Calculated properties

r²SCANh+SOC gives Sb substituting for In in InS (space group Pnnm) (1 in 16) a calculated widest band gap in the vicinity of the Fermi level of 0.889 eV and a calculated E_gap (HOMO-LUMO) of 0.889 eV. As measured, undoped InS (orthorhombic, Pnnm) has a band gap of 2.07 eV (4.2 K).